r2SCAN meta-GGA run on W4Mo in I4/m, face: (3 1 2) finished: {312} Wulff area fraction = 17 %